Calculated properties

At the r2SCAN ΔSCF on r2SCAN+rVV10 geometries level, a Ta atom (in C8H24N4Ta; bonded to 4 N, and to Mo of the surface) of the adsorbed product of the step Ta(NMe2)5 → Ta(NMe2)4* + NMe2* on bare Mo(110) surface (coverage 0.89 per nm²) (remark: not checked against measurements; the product may have lower forms; less sure for a transition metal in a compound) shows a core-level Ta 4f7/2 binding-energy shift (relative to Ta bonded to 5 N in gaseous Ta(NMe2)5, after adding the adsorbate-free surface's work function) of -0.84 eV, an initial-state part of the Ta 4f7/2 shift (relative to Ta bonded to 5 N in gaseous Ta(NMe2)5, after adding the adsorbate-free surface's work function) of 1.69 eV and a final-state (screening) part of the Ta 4f7/2 shift (relative to Ta bonded to 5 N in gaseous Ta(NMe2)5, after adding the adsorbate-free surface's work function) of -2.53 eV.
At the B2GP-PLYP-D3(BJ)//ωB97X-D3(BJ) level, the gas-phase dissociation InH2(NH3) → InH2 + NH3 (remark: not checked against measurements) shows a bond dissociation energy at 0 K of 0.58 eV.
At the binary-encounter-Bethe (BEB) theory on Hartree-Fock orbitals with an ωB97M-V threshold level, gaseous Ta(OMe)4 (name: tetramethoxotantalum) (remark: not checked against measurements; Hartree-Fock's electronic state may differ from DFT's) shows an electron-impact ionization rate coefficient (Maxwellian electrons, kT = 2 eV) of 7.1e-16 m³/s, an electron-impact ionization rate coefficient (Maxwellian electrons, kT = 3 eV) of 4.2e-15 m³/s, an electron-impact ionization rate coefficient (Maxwellian electrons, kT = 5 eV) of 2.5e-14 m³/s and an electron-impact ionization rate coefficient (Maxwellian electrons, kT = 10 eV) of 1.3e-13 m³/s.
According to ωB97M-V//r2SCAN+rVV10, (cyclopentadienyl)tris(dimethylamido)hafnium adsorbed on a full inhibitor layer of acetylacetone (enol) (bound by Hacac + OH* → C5H7O2* + H2O; 3.3 per nm²) on a-HfO₂ (6.7 OH/nm²) (1.19 nm² cell) (remark: not checked against measurements; one patch of a glass that a learned potential made) has a molecular adsorption energy (negative if bound) of -0.88 eV.
According to r2SCAN+rVV10, the reaction Mo(NtBu)2(NMe2)* + H2 → MoH(NtBu)2* + HNMe2 on amorphous Si3N4 with 4.3 NH2 and 4.3 NH per nm², carrying the product of N-H* + Mo(NtBu)2(NMe2)2 → N-Mo(NtBu)2(NMe2)* + HNMe2 (2.33 nm² cell) (remark: one patch of a glass that a learned potential made; the reference surface relaxed to a lower form; the slab has a lower form) has a H-N distance at the transition state (a bond that the reaction forms) of 1.41 Å, a Mo-H distance at the transition state (a bond that the reaction forms) of 2.00 Å, a H-H distance at the transition state (a bond that the reaction breaks) of 0.95 Å, a Mo-N distance at the transition state (a bond that the reaction breaks) of 2.16 Å, a lower bound on the transition state's imaginary frequency of 1132 cm-1 and a zero-point correction to the transition-state energy (relative to the separated reactants) of 0.12 eV.
At the PBEsol (partly with r2SCAN force constants) + T-matrix and Boltzmann transport level, an interstitial H atom in w-AlN (charge +1, no free-carrier scattering, 1e20 defects/cm³, averaged over directions) (remark: the same calculation in r2SCAN missed its lab check on dopants that give free carriers; the defect's scattering is probably a little low; rough, as an atom is too loosely held to be harmonic) shows a lattice thermal conductivity at 300 K (with only the defect's force-constant change, as if it had no mass) of 110 W/(m K).
According to ωB97M-V//ωB97X-D3(BJ), neutral loss of SH on electron ionization of gaseous La(SH)₃ (products: La(SH)₂⁺ + SH + 2 e⁻) (remark: not checked against measurements) has a thermochemical threshold energy at 0 K of 9.70 eV.
At the HSE06-D3(BJ) on r2SCAN+rVV10 geometries level, 1L PtS₂ on 1L GaS with parallel alignment and AbbA-CaB stacking order (sites lettered from the bottom, anions in capitals, strained to a common lattice) (remark: not checked against measurements; sensitive to the layer spacing, which this method didn't relax) shows an energy relative to AbbA BcA stacking of 5.93 meV per unit cell.
At the DD-RSH-CAM level, In substituting for W in 2H-WSe₂ (space group #194) (remark: this method missed its lab check) shows a highest stable charge of 0.00 e and a lowest stable charge of -2 e.
According to r2SCAN, a silicon–oxygen divacancy in alpha-quartz SiO₂ (space group #154) (charge 0) (remark: the pair came apart as it relaxed) has a Bader charge of O (one atom 0.9 Å from the defect's centre) of -1.59 e, a Bader charge of Si (one atom 1.6 Å from the defect's centre) of 3.21 e, a Bader charge of O (one atom 2.3 Å from the defect's centre) of -0.78 e, a Bader charge of O (one atom 2.5 Å from the defect's centre) of -1.60 e, a Bader charge of Si (one atom 2.5 Å from the defect's centre) of 3.21 e and a Bader charge of O (one atom 2.7 Å from the defect's centre, the lower in value of 2 sorts there) of -1.61 e.
According to DD-r2SCAN + one-dimensional multiphonon theory with HSE06 coupling, a vacancy of O in beta-Ga2O3 (space group C2/m) (on the O site with 3 Ga neighbours at a mean 1.91 Å, net spin 0 μB at charge +2 and 1 μB at charge +1, in a metastable form at charge +2) (remark: one charge is never the lowest (negative U); one vibration describes it poorly; from an extrapolated curve; other routes probably dominate; near or past the s-wave limit, so it only shows fast capture; such values missed their lab check badly, and real capture can be far faster) has a direct multiphonon capture cross-section at 300 K (electron capture at charge +2) of 3.6e-12 cm².
At the r2SCAN+rVV10//rev-vdW-DF2 level, the reaction cyclo[CCCH2CH2CCCH2CH]* → cyclo[CCCH2CH2CCCHCH]* + H* on Ru(0001) (remark: not checked against measurements) shows a reaction energy (each species adsorbed separately) of -0.31 eV.
According to ωB97M-V//ωB97X-D3(BJ), the gas-phase dissociation SI2⁺ → SI⁺ + I (remark: not checked against measurements) has a dissociation energy at 0 K of 1.83 eV.
According to r2SCAN+rVV10, one NH3 molecule in a-SiBCN containing 8 at.% H (Si₂₈B₂₄N₅₄C₈H₁₀ cell) (at one cell's lowest site, centred 1.83 Å from the nearest atom of the undisturbed glass, closest contact N to Si 1.88 Å) (remark: not checked against measurements; the glass is a bond-switching model; bonds of the glass change; for the intact gas, which may also react with the glass; counted from a lower form of the glass) has a solution energy (from the free gas, negative if bound) of -2.51 eV and a zero-point correction to the solution energy of 0.15 eV.
At the HSE06 on r2SCAN+rVV10 geometries level, nonpolar orthorhombic Pbcn Hf₀.₅Zr₀.₅O₂ co-doped with 12.5% La on the cation sublattice and 6.25% F on the anion sublattice (stress-free, one quasi-random Hf14Zr14La4O60F4 cell) (remark: not checked against measurements) shows a calculated band gap (counting any defect levels) of 5.93 eV.
According to ωB97M-V/SMD//B3LYP-D4 with 12 explicit outer waters, the aqueous equilibrium [Ge(OH)4] + C2H2O4 ⇌ [Ge(C2O4)(OH)2(H2O)2] (ligand, in any protonation state: oxalate) (remark: not checked against measurements, and ωB97M-V/SMD's mean absolute error on binding constants is 1.8 log units) has a log10 of the equilibrium constant at 25 °C of 4.6 and a standard Gibbs energy of reaction at 25 °C of -26.4 kJ/mol.
According to HSE06 on r2SCAN geometries, a Zn atom (neighbours O at 1.85, 1.96, 2.09 and 2.13 Å; nearest metal Zn at 2.80 Å; 5.38 Å from the defect) at an O vacancy (charge +1; the missing O was bonded to 4 Zn; nearest metals Zn at 1.8 Å, Zn at 1.9 Å, Zn at 2.0 Å, Zn at 2.4 Å and Zn at 3.1 Å) in a-GaZnO (Ga:Zn = 1:5) (remark: a learned potential made the glass; this form is never the stable one in HSE06) has a net s spin on the atom (in its PAW sphere) of 0.002 electrons, a net p spin on the atom (in its PAW sphere) of 0.002 electrons and a net d spin on the atom (in its PAW sphere) of 0.001 electrons.
At the B2GP-PLYP-D3(BJ)//ωB97X-D3(BJ) level, the gas-phase dissociative electron attachment e⁻ + ScCl2(SMe) → ScCl2⁻ + SMe (remark: not checked against measurements) shows a thermochemical threshold energy at 0 K of 2.26 eV.
At the r2SCAN ΔSCF on r2SCAN+rVV10 geometries level, a surface Ni atom (bonded to 4 Si, and to O of the adsorbate; level with the adsorbate-free surface's top heavy atom) beside reacted O3 (split into O (on Si) and 2 × O (on Ni and Si)) on bare Pnma-NiSi(010) (shortest cell edge along b) (coverage 0.89 per nm²) (remark: its lab check passed, but had no case like this; the thin slab distorts; the surface is metastable, as it has a lower form; other products may be lower) shows a core-level Ni 2p3/2 binding-energy shift (relative to the substrate's own line) of -1.21 eV, an initial-state part of the Ni 2p3/2 shift (relative to the substrate's own line) of -1.11 eV and a final-state (screening) part of the Ni 2p3/2 shift (relative to the substrate's own line) of -0.10 eV.
At the r2SCAN level, polar orthorhombic (Pca21) Hf0.5Zr0.5O2 with Lu on 12.5% of the cation sites and compensating vacancies on 3.12% of the O sites (stress-free, one quasi-random Hf14Zr14Lu4O62 cell, uniform polarization reversal with oxygen crossing the cation planes, through Pbcm) (remark: not checked against measurements) shows a switching barrier of 177.6 meV per formula unit, an energy of the reversed state relative to the start, with the dopants left in place of 15.4 meV per formula unit and a spontaneous polarization (half the charge switched along c) of 70.9 μC/cm².
At the ωB97X-D3(BJ) level, the gas-phase formation of SiHCl₂N(CH₃)₂ and SiH₃Cl from SiHCl₃ and SiH₃N(CH₃)₂ via ligand exchange shows an activation entropy at 298 K and 1 bar (from separated reactants, singlet path) of -198.4 J/(mol K) and a zero-point contribution to the activation enthalpy (from separated reactants, singlet path) of 10.1 kJ/mol.
At the CCSD(T)//ωB97X-D3(BJ) level, gaseous BMe2(NEtMe) (name: (ethylmethylamino)dimethylborane) (remark: not checked against measurements) shows an adiabatic ionization energy of 8.42 eV.
At the HSE06-D3(BJ)//r2SCAN+rVV10 with a ωB97M-V cluster correction level, the reaction SiH4(g) → SiH3* + H* (dissociative adsorption) at the two atoms of the upper terrace's last dimer (bare Si and bare Si) on stepped Si(001)-(2×1) with rebonded SB steps, H-terminated except at the reaction site (4.73 nm² cell) (remark: r2SCAN+rVV10 missed its lab check on barriers) shows an activation barrier (from the adsorbed state) of 0.30 eV, a transition-state energy (relative to the separated reactants) of -0.01 eV, a reverse barrier of 2.33 eV and an overall barrier (largest rise from any state to a later one) of 0.30 eV.
According to ωB97M-V/SMD//B3LYP-D4, the second transition state in the aqueous cleavage of the Si-N bond of Si(NHSiH3)2F-NHSiH3 (a cluster model of silicon nitride) by H3PO4 (3 further explicit waters, etchant at 1 mol/L, associative path; at this point: H transfer) has a Si-N Wiberg bond order (bond to the leaving group) of 0.73, an intrinsic atomic orbital charge on the central Si of 1.78 e and an intrinsic atomic orbital charge on the leaving N of -1.16 e.
According to LAK on r2SCAN geometries, an O atom (bonded to 1 In and 2 Ga at 1.89 to 2.13 Å) in amorphous In-Ga-Zn oxide (In:Ga:Zn = 3:1:2) (defect-free, quenched sample 2) (remark: such values missed their lab check; a learned potential made the glass) has a quadrupole coupling C_Q of ¹⁷O of 4.05 MHz.
According to r2SCAN-D4//ωB97X-D3(BJ), the gas-phase ion-pair formation e⁻ + GaF3(NCMe) → GaF2(NCMe)⁺ + F⁻ + e⁻ (NCMe: acetonitrile) (remark: not checked against measurements) has a thermochemical threshold energy at 0 K of 9.07 eV.
At the HSE06-D3(BJ)//r2SCAN+rVV10 level, the reaction AlBr* + 2 F* → AlF2Br(g) at the added Al atom (originally bonded to 5 F) on α-AlF₃(01-12) with one extra AlF₃ formula unit (1.92 nm² cell) (remark: not checked against measurements) shows a desorption energy of the etch product of 3.10 eV.
At the ωB97X-D3(BJ) level, the transition state of the gas-phase silylation Ir(acac)(cod) + Si2H6 → Ir(SiH3)(cod) + SiH3OC(CH3)(CHC(CH3)(O)) (singlet path, step 2 of 2; acac: acetylacetonate, cod: 1,5-cyclooctadiene) shows a Si-O distance (bond that the reaction forms) of 1.75 Å and a Si-O Mayer bond order (bond that the reaction forms) of 0.79.
According to harmonic transition-state theory on RPBE//rev-vdW-DF2, the *Al(N(CH₃)₂)2 + *Ti(CH₃)Cl₃ → *Al(N(CH₃)₂)2Cl + *Ti(CH₃)Cl₂ step over the Al-terminated γ-TiAl (110) facet (remark: close to its periodic image, so may depend on the cell's size; a lower minimum lies just before the saddle) has a log10 of the forward rate constant in s⁻¹ (200 °C, per site at unit coverages) of 5.5, a log10 of the forward rate constant in s⁻¹ (300 °C, per site at unit coverages) of 6.8 and a log10 of the forward rate constant in s⁻¹ (400 °C, per site at unit coverages) of 7.8.
At the r2SCAN level, body-centered cubic W(110) with one adsorbed Ta atom in each surface cell (114 Å² surface cell) (remark: not checked against measurements) shows a fraction of reflected electrons that keep their in-plane wavevector of 0.64 and a fraction of electrons reflected into another band of 0.22.
At the HSE06-D3(BJ)//r2SCAN+rVV10 level, the reaction Zr* + 4 F* + HCl(g) → Zr vacancy + ZrF3Cl(g) + HF(g) at a top Zr atom (originally bonded to 6 F) on β-ZrF₄ (100) facet (1.54 nm² cell) (remark: r2SCAN+rVV10 missed its lab check on which materials etch) shows an overall reaction energy per atom removed of 3.24 eV.
According to HSE06, a Ge atom (bonded to 3 Si at 2.42 to 2.69 Å and 1 Ge at 2.48 Å; 2.0 Å from the defect's centre; 6.2 Å into the Si0.75Ge0.25 from the interface) at a Si vacancy (charge -1; spin moment 1 μB; 4.5 Å into the Si0.75Ge0.25 from the interface) in a stack of SiO2 on Si0.75Ge0.25(110) strained to Si (remark: one small model of the interface) has an intrinsic-atomic-orbital (IAO) charge of Ge (ground state) of -0.05 e.